harmonic transition-state theory on optB88-vdW//rev-vdW-DF2 gives the reaction CH3CH2CH2* → CH3CH2CH* + H* on Co(0001) (remark: the same calculation in rev-vdW-DF2 missed its lab check on barriers) a base-10 logarithm of the forward reaction rate constant in s⁻¹ at 200 °C of 9.1, a base-10 logarithm of the forward reaction rate constant in s⁻¹ at 300 °C of 9.9, a base-10 logarithm of the forward reaction rate constant in s⁻¹ at 400 °C of 10.4 and a base-10 logarithm of the per-site reverse rate constant in s⁻¹ at 300 °C and unit coverages of 7.6.

ωB97M-V//r2SCAN+rVV10 gives the reaction N-H* + N-Hf(NH2)3* → (N)2Hf(NH2)2* + NH3 (condensation; following N-H* + HfCl4 → N-HfCl3* + HCl and then N-HfCl3* + NH3 → N-HfCl2(NH2)* + HCl and then N-HfCl2(NH2)* + NH3 → N-HfCl(NH2)2* + HCl and then N-HfCl(NH2)2* + NH3 → N-Hf(NH2)3* + HCl; the grafted Hf is bonded to one N and two NH2 of the surface) on β-Si3N4(0001) surface with 6.0 NH2/nm² and 6.0 NH/nm² (surface cell area 1.50 nm²) (remark: not checked against measurements) a reaction energy including product desorption of -0.04 eV, a reaction energy including product desorption, at the best site found of -0.11 eV, a surface reaction energy excluding product desorption of -0.41 eV and an E_des of the gaseous product of 0.37 eV.

transition-state theory on optB88-vdW//r2SCAN+rVV10 predicts that the reaction HfCp(NMe2)3 → C11H22HfN3* + H* (by C-H scission; HfCp(NMe2)3 = (cyclopentadienyl)tris(dimethylamido)hafnium) at a full inhibitor layer of 2,2,6,6-tetramethyl-3,5-heptanedione (enol) (bound by Hthd → C11H19O2* + ½ H2; 1.3 per nm²) on bare (111) face of copper (1.48 nm² periodic slab, gas held at 10 Pa) (remark: not checked against measurements; the inhibitors move aside, over an unknown barrier; with estimated vibrations) has an Arrhenius Ea of the reaction from the adsorbed state at 250 °C of 0.95 eV, a log10 k_fwd (k_fwd in s⁻¹, adsorbed reactant) at 250 °C of 3.6 and a log10 of the reactive sticking probability at 250 °C of -4.7.

r2SCAN predicts that an In atom (bonded to 5 O; to 6 O without the defect; 3.25 Å from the defect) at an O vacancy holding one H (charge -1; as H on metal; the missing O was bonded to 3 In; nearest metals In at 2.0 Å, In at 2.0 Å, In at 2.2 Å, In at 3.3 Å and In at 3.8 Å) in indium zinc oxide (amorphous, 2 In per 1 Zn) (remark: not checked against measurements; a learned potential made the glass; the structure isn't a minimum in HSE06; it may ionize in a larger cell; metals trap two of the electrons, and in HSE06 such forms are almost never as stable as charge +1; includes a lasting rearrangement of the glass; without the cell's charged background, about 0.2 eV higher per unit of positive charge; with the core hole its sign may differ) has an initial-state chemical shift of the In 1s binding energy from its mean in the defect-free film of -0.13 eV and an initial-state In 1s core-level binding energy shift relative to the same atom in the defect-free structure of 0.18 eV.